| Formula | Symmetry | System | Functional | Remark | Result |
|---|---|---|---|---|---|
| Cu2Al3(10-10) slab | P-3m1 | 14.4 Å film | EAM (force field) | - | surface energy per unit area 1.33 J m-2 |
| In5P3Bi2 | I-4m2 | substitutional Si impurity at the In site (site 3 of 3), 20% Si | r2SCAN | - | N(E) within ~0.4 eV of E_F 0.106 states/eV per atom |
| ScSbSe2Te | R3m | atomically thin sheet, 2 layers | r2SCAN | doubtful | E_vac − E_F 5.88 eV |
| TaAl12 | - | (001)-cut slab, about 8 Å thick, with In for the outermost Al | HSE06 | - | E_vac − E_F 3.88 eV |